crystal; symmetry; method; atomic volume [Å³ per atom]
tetragonal Sn6Au3La2; I4mm, #107; DFT (r2SCAN); 26.0
orthorhombic ScSO4Cl; Pnma, #62; r2SCAN+rVV10; 15.6
Ca5Bi3O12; P-62m; DFT (r2SCAN); 13.8
monoclinic AlCoY2O6; P21/c, #14; DFT-PBE; 10.4